When the (110) face of ordered YTe0.5Se0.5 (space group P4mm) (11.6-Å-thick slab) is calculated with vdW-DF3-opt1 (remark: doubtful: it includes the strain energy of another functional's geometry), the surface energy σ is 0.5 J m⁻².

When a substitutional Al impurity at the Hg site (Al_Hg) in ordered Cd0.75Hg0.25S (space group P-43m) (1/4 substitution) is calculated with PET-MAD-S 1.6 (machine-learned potential), the energy of substitution is -2.2 eV.

When a (110) film of TiAg2Al (about 8 Å thick, with W for the outermost Ti) is calculated with DFT (r2SCAN) (remark: doubtful), the density of states within about 0.2 eV of the Fermi energy is 0.806 states/eV per atom.

We ran rVV10 on Hf2SiAsTe2 (space group P-4m2) and found that its density of states within about 0.2 eV of the Fermi energy is 0.241 states/eV per atom, its Hill shear modulus is 31.57 GPa, its E_Hill is 77.61 GPa, its elastic tensor component C11 is 144.5 GPa, its elastic tensor component C12 is 38.27 GPa and its elastic tensor component C13 is 21.38 GPa.

We ran SG4 on the (100) face of CoCu4Al5 (space group C2/m) (20.0-Å-thick slab) (remark: doubtful: it includes the strain energy of another functional's geometry) and found that its surface energy σ is 1.9 J m⁻².

We ran hybrid DFT (HSE06) on a neutral H interstitial in La3MnGaS7 (space group P63) (24-atom cell, from the pure elements) (remark: not the ground state; doubtful: it includes the strain energy of another functional's geometry) and found that its E_form is 2.2 eV.

When neutral antisite Ag on the Zr sublattice (Ag_Zr) in Zr2AgAl2 (space group P4/mbm) (periodic cell with 40 atoms) is calculated with DFT (PBEsol), the density of states within about 0.4 eV of the Fermi energy is 0.533 states/eV per atom.

We ran DFT (PBEsol) on GaAl3BAs5 (space group Imm2) and found that its formation energy is -0.2 eV/atom.

We ran hybrid DFT (HSE06) on a substitutional Ga impurity at the B site (Ga_B) in Pd13B2 (space group P-1) (1/4 substitution) and found that its energy of substitution is 1.0 eV.

We ran DFT (r2SCAN) on the (100) face of PdGa3 (space group Cmcm) (6.8-Å-thick slab) (remark: doubtful) and found that its density of states within about 0.2 eV of the Fermi energy is 0.283 states/eV per atom.

We ran hybrid DFT (HSE06) on the (101) face of Nb5Ga3 (space group I4/mcm) (6.8-Å-thick slab) and found that its density of states within about 0.2 eV of the Fermi energy is 0.573 states/eV per atom.

We ran hybrid DFT (HSE06) on the (100) surface of Au3InSbBi (space group P21/m) (14.8 Å film) and found that its E_vac − E_F is 4.2 eV.

We ran DFT-LDA on the (010) surface of Sr5CaO6 (space group C2/m) (16.1 Å film) and found that its electron affinity (EA) is 1.5 eV.

We ran hybrid DFT (HSE06) on a substitutional Cd impurity at the Zn site (Cd_Zn) in lithium niobate-type ZnGeO3 (1/8 substitution) and found that its energy of substitution is 1.3 eV.

When the (001) surface of TaRu2 (space group I41/amd) (12.0 Å film) is calculated with hybrid DFT (HSE06), the computed band gap E_g is 0.0 eV.

We ran hybrid DFT (HSE06) on the (110) face of LaYCu2 (space group Fm-3m) (9.9-Å-thick slab) and found that its density of states within about 0.2 eV of the Fermi energy is 0.708 states/eV per atom.

We ran PET-OMat-S (machine-learned potential) on Fe6CoPd5 (space group Immm) and found that its minimum optical phonon frequency ω_min at the Γ point (imaginary modes negative) is 77.18 cm-1.

We ran DFT (r2SCAN) on the (11-20) surface of InB2P2As (space group P3m1) (5.2 Å film) and found that its ionization energy is 4.6 eV.

We ran hybrid DFT (HSE06) on Cd substituting for Zn in ZnTe (space group F-43m) (6.25% Cd) and found that its unit-cell parameter a is 6.171 Å, its average distance from the impurity site to the 4 nearest atoms is 2.805 Å and its atomic volume change ΔΩ/Ω_0 is 1.254 %.

We ran DFT (PBEsol) on SrInClBr2 (space group P21/m) and found that its V/N is 32 A^3/atom.

We ran evGW@r2SCAN on neutral antisite Al on the Y sublattice (Al_Y) (site 2 of 2) in Y2Sc3AlN6 (space group Pm) (periodic cell with 24 atoms) and found that its computed width of the largest electronic gap close to E_F is 1.632 eV and its computed occupied-unoccupied gap is 1.632 eV.

We ran DFT (r2SCAN) on a substitutional W impurity at the Ti site (W_Ti) in ScTiIr (space group P31m) (1/9 substitution) and found that its energy of substitution is 1.1 eV.

We ran DFT (PBEsol) on neutral interstitial As (As_i) in ordered CoAs0.25Sb0.75 (space group Pmm2) (periodic cell with 32 atoms) (remark: doubtful: a label or description may not fit the structure that was computed) and found that its density of states within about 0.4 eV of the Fermi energy is 0.673 states/eV per atom.

We ran DFT-LDA on a substitutional Pd impurity at the Ti site (Pd_Ti) in TiS3 (space group P21/m) (1/8 substitution) (remark: doubtful: it includes the strain energy of another functional's geometry) and found that its energy of substitution is 4.5 eV.